First-principles data

crystal & case & theory & remark & result \\
\hline
amorphous Si₃N₄ with surface densities of 4.3 NH₂ and 4.3 NH per nm² & reaction Mo(CO)6 → Mo(CO)5* + CO at a full inhibitor layer of butanoic acid (bound by nPrCOOH + NH2* → C4H7O2* + NH3; 4.3 per nm²), less one molecule per cell,, supercell area 1.16 nm², p_gas = 10 Pa & transition-state theory on optB88-vdW//r2SCAN+rVV10 & not checked against measurements; an unconfirmed saddle; its edge-sharing tetrahedra may be unusually reactive; one patch of a glass that a learned potential made; the slab has a lower form; with estimated vibrations & log10 of the rate constant of the reaction from the adsorbed state in s⁻¹ (250 °C) -4.2 \\
first intermediate in the aqueous cleavage of the Ge-O bond of Ge(OH)3-OGe(OH)3 (a cluster model of GeO2) by NH2OH (by its O) & 3 further explicit waters, etchant at 1 mol/L, associative path; at this point: adduct & B3LYP-D4/C-PCM & - & Ge-O distance (bond to the leaving group) 1.799 Å \\
single-layer h-BN (no substrate) with Si_B next to V_N & - & HSE & not checked against measurements & binding energy (positive if they attract) (between neutral defects) 3.65 eV \\
clean GaN(10-10) slab & Cl atom (bonded to Ga of the surface) of reacted BCl3 (split into BCl2 (on N) and Cl (on Ga)), surface coverage 1.01 nm⁻² & r2SCAN ΔSCF on r2SCAN+rVV10 geometries & not checked against measurements; other products may be lower & core-level Cl 2p3/2 binding-energy shift (relative to Cl bonded to B in gaseous BCl3) -4.00 eV; initial-state part of the Cl 2p3/2 shift (relative to Cl bonded to B in gaseous BCl3) -2.18 eV; final-state (screening) part of the Cl 2p3/2 shift (relative to Cl bonded to B in gaseous BCl3) -1.82 eV \\
non-crystalline In–Ga–Zn oxide with [In]:[Ga]:[Zn] = 1:1:2 & O atom (bonded to 2 Ga and 2 Zn; to 2 Ga and 1 Zn without the defect; 3.24 Å from the defect) at an O vacancy (charge 0; the missing O was bonded to 1 In and 2 Ga; nearest metals Ga at 1.5 Å, Ga at 1.6 Å, In at 2.3 Å, Zn at 3.1 Å and Ga at 3.4 Å) & HSE06 on r2SCAN geometries & such values missed their lab check; a learned potential made the glass & quadrupole coupling C_Q of ¹⁷O 3.31 MHz \\
single gas-phase pair of neutral Ca and Tl atoms & lowest state identified, spin-unrestricted SCF & scalar-relativistic Hartree-Fock & unlike r2SCAN's & net number of unpaired spins (0.45 Å apart) 3; net number of unpaired spins (1.2 Å apart) 3; net number of unpaired spins (1.3 Å apart) 3 \\
bare Mo(110) & reaction MoF6 → MoF5* + F* (dissociative adsorption), 1.12 nm² cell & rev-vdW-DF2//r2SCAN+rVV10 & not checked against measurements & adsorption energy before reaction (negative if bound) -2.59 eV \\
amorphous Al2O3 with 7.2 OH per nm² & reaction [C2H3O2]* + MoO2Cl2 → Cl* + [C2H3O2]MoO2Cl* at a full inhibitor layer of acetic acid (bound by AcOH + OH* → C2H3O2* + H2O; 5.4 per nm²), less one molecule per cell,, 1.11 nm² cell, gas at 10 Pa & transition-state theory on r2SCAN+rVV10 & not checked against measurements; one patch of a glass that a learned potential made; the product can fall back, so it assumes a further step that takes 1 s; the reference layer relaxed to a lower form; the slab has a lower form; with estimated vibrations & log10 of the net rate per site in s⁻¹, ignoring competing reactions (250 °C) -12.1; log10 of the net rate per site in s⁻¹, ignoring competing reactions (400 °C) -12.5; log10 of the net rate per site in s⁻¹, ignoring competing reactions (550 °C) -12.7 \\
Ir(111) with 1.0 F per nm² on its terrace & etch step *Ir + *F → IrF(g) (the Ir is an adatom, and takes F from the terrace), 1.02 nm² cell & r2SCAN+rVV10 & another form of the site takes a further ligand with no barrier; the saddle may be that of another motion & zero-point correction to the activation barrier -0.02 eV \\
clean Si(111)-2×2 with adatoms & band of the Si-Si stretch of SiH2 bonded to C and Si (mixed with the motion of the slab's own bonds; one mode per cell) at the reacting site after the step SiH3CH3(g) → SiH2CH3* + H* (at an adatom and the nearest rest atom (bare Si and bare Si)), in-plane cell area of 1.5 nm² & GGA-PBEsol & not checked against measurements; the product may have lower forms & infrared intensity (per cell, field normal to the surface) 0.0 km/mol \\
non-crystalline In–Ga–Zn oxide with [In]:[Ga]:[Zn] = 2:1:1 & O atom (bonded to 2 In and 2 Ga; 3.01 Å from the defect) at an O vacancy (charge 0; the missing O was bonded to 2 In and 2 Zn; nearest metals In at 1.3 Å, In at 1.8 Å, Zn at 2.3 Å, Zn at 2.7 Å and Ga at 3.5 Å) & LAK on r2SCAN geometries & such values missed their lab check; a learned potential made the glass; includes a lasting rearrangement of the glass; the sign means little, as η is near 1 & quadrupole coupling C_Q of ¹⁷O 2.21 MHz \\
Cu(H₂O)₆²⁺ (aq) & octahedral, one unpaired electron & B3LYP-D4/C-PCM with no outer waters & - & highest harmonic wavenumber 3841 cm-1 \\
missing As atom near the interface of Al₂O₃ on In₀.₅Ga₀.₅As(001) terminated by cations & in In₀.₅Ga₀.₅As, 7.9 Å from Al₂O₃/In₀.₅Ga₀.₅As interface 2, lower cation-terminated In₀.₅Ga₀.₅As(001) face, site coordinated by 2 Ga and 2 In & HSE & one site in one model; one charge is only metastable; the defect moves or rebonds away from this site; includes a wider rearrangement of the stack; not converged with the cell's size; this method missed its lab check & transition level above valence band of In0.5Ga0.5As (-2/-3) 0.98 eV; transition level below conduction band of In0.5Ga0.5As (-2/-3) -0.46 eV; transition level above valence band of amorphous Al2O3 (-2/-3) 2.87 eV; transition level below conduction band of amorphous Al2O3 (-2/-3) 2.57 eV \\
polar orthorhombic Hf₀.₅Zr₀.₅O₂ (S.G. 29, Pca21), 4.69% O site vacancies, uncompensated & fully relaxed, single Hf₁₆Zr₁₆O₆₁ SQS & r2SCAN+rVV10 & not checked against measurements & lattice constant a 5.246 Å; lattice constant b 5.041 Å; lattice constant c 5.033 Å \\
Y-doped rocksalt Al₀.₇₅Sc₀.₂₅N with 16.7% of the cation sites substituted & fully relaxed, single Al₂₈Sc₁₂Y₈N₄₈ SQS & HSE06 on r2SCAN+rVV10 geometries & not checked against measurements & highest filled level relative to the wurtzite phase's (aligned at the anions) 0.97 eV; lowest empty level relative to the wurtzite phase's (aligned at the anions) -1.18 eV \\
pristine ruthenium (0001) surface & one impact of a neutral 35 eV Ar atom, incidence: normal, aim offset: 0.1 Å from center of widest top-layer gap, impact parameters: 1.46 Å (Ru, top) and 1.58 Å (Ru, top), slab: 0 K, depth origin: highest host atom (negative = above) & r2SCAN molecular dynamics & one trajectory, not a mean & depth of the projectile (at 41 fs) 0.04 Å; depth of the projectile (at 107.2 fs) -0.74 Å; depth of the projectile (at 129.7 fs) -1.40 Å; depth of the projectile (at 150.2 fs) -2.05 Å; depth of the projectile (at 189.5 fs) -3.35 Å \\
single gas-phase pair of neutral H and Nb atoms & b = 0 trajectory on the lowest electronic state found, as a function of relative translational energy & scalar-relativistic Hartree-Fock & not checked against measurements & distance of closest approach (at 1000 eV) 0.183 Å; distance of closest approach (at 3000 eV) 0.0973 Å \\
SiOCH, modeled as methylated amorphous SiO₂ with 2.8 Si-CH₃ and 1.4 OH per nm² & hydridodimethylaluminium adsorbed, A = 1.45 nm² per cell & r2SCAN+rVV10 & not checked against measurements; one patch of a glass that a learned potential made; the slab may have a lower form & molecular adsorption energy (negative if bound) -1.13 eV \\
gaseous V(OMe)2 & name: dimethoxovanadium & binary-encounter-Bethe (BEB) theory on Hartree-Fock orbitals with an ωB97M-V threshold & not checked against measurements; Hartree-Fock's electronic state may differ from DFT's & total electron-impact ionization cross section at 8 eV 0.0514 Å²; total electron-impact ionization cross section at 10 eV 0.199 Å²; total electron-impact ionization cross section at 12 eV 0.450 Å²; total electron-impact ionization cross section at 15 eV 1.57 Å²; total electron-impact ionization cross section at 20 eV 3.92 Å²; total electron-impact ionization cross section at 30 eV 7.68 Å² \\
vacancy-compensated Sc-doped Pca2₁ Hf₀.₅Zr₀.₅O₂, Sc on 12.5% of cation sites and vacancies on 3.12% of O sites & fully relaxed, single Hf₁₄Zr₁₄Sc₄O₆₂ SQS & HSE & not checked against measurements & Hill bulk modulus 199 GPa; Hill shear modulus 90 GPa \\
clean NiSi(010) (Pnma setting, b the shortest axis) & surface Si atom (bonded to 4 Ni and Si, and to F of the adsorbate; 0.1 Å above the adsorbate-free surface's top heavy atom) beside reacted HF (split into F (on Si) and H (on Si)), surface coverage 0.89 nm⁻² & PBEsol ΔSCF on r2SCAN+rVV10 geometries & its lab check passed, but had no case like this; the thin slab distorts; the surface is metastable, as it has a lower form; other products may be lower & core-level Si 2p3/2 binding energy (from the Fermi level, calibrated to one measured line) 100.19 eV; core-level Si 2p3/2 binding-energy shift (relative to the substrate's own line) 0.43 eV \\
amorphous WO3 with 4.1 OH per nm² (a model of tungsten's native oxide) & reaction O-H* + Hf(NMe2)4 → O-Hf(NMe2)3* + HNMe2 (with further changes of bonds; Hf(NMe2)4 = tetrakis(dimethylamido)hafnium), 1.46 nm² cell & r2SCAN+rVV10 & not checked against measurements; includes a surface proton's move; one patch of a glass that a learned potential made; other bonds change too & reaction energy (from the separated reactants to the separated products) -3.49 eV \\
non-crystalline In–Ga–Zn oxide with [In]:[Ga]:[Zn] = 2:3:1 & Ga atom (bonded to 4 O at 1.83 to 1.90 Å), melt-quench model no. 2, without defects & HSE06 on r2SCAN geometries & such values missed their lab check; a learned potential made the glass & quadrupole coupling C_Q of ⁷¹Ga 11.3 MHz \\
hydrogenated amorphous SiCN with 39 atomic percent hydrogen (simulated as Si₃₆N₂₂C₂₈H₅₄) & reaction Si-N + CH3OH → Si-OCH3 + H-N of one molecule with one Si-N bond, 3 typical bonds, averaged & r2SCAN on r2SCAN+rVV10 geometries & the same calculation in r2SCAN+rVV10 missed its lab check on reaction energies; the glass is a bond-switching model; at some sites the attacked bond doesn't fully break & reaction energy (from the free gas and the empty glass, negative if favourable) 1.26 eV \\